Simulation summary

With DFT (r2SCAN), we obtain for Heusler MgNi2In a volume of 14.3 Å^3/atom.